Computed values

Task: estimate the r²SCAN result for BaRh3Bi2 (P6/mmm).
Answer: density 10.49 g/cm³, cohesive energy 4.12 eV/atom and states at Fermi level 0.66 per eV per atom

When Cs2CO3 (P21/c) is measured, the density is 4.24 g/cm³ (monoclinic, 298 K).
Q: What does r²SCAN give for Cs2CO3 (P21/c)?
A: The density is 4.26 g/cm³ and the cohesive energy is 4.80 eV/atom.

Task: estimate the r²SCAN+rVV10 result for orthorhombic YbTa$_{2}$Te$_{4}$ (#25).
Answer: density 9.01 g/cm³, energy above competing phases 204 meV/atom and cohesive energy 4.75 eV/atom

Experiment gives (Na2O)0.25(B2O3)0.75 (alloy, amorphous) a density of 2.266 g/cm³ (annealed glass, batch composition, Archimedes in kerosene).
Task: estimate the r²SCAN+rVV10 result for NaB3O5 (C2221).
Answer: density 2.62 g/cm³, energy above competing phases 24 meV/atom and cohesive energy 6.37 eV/atom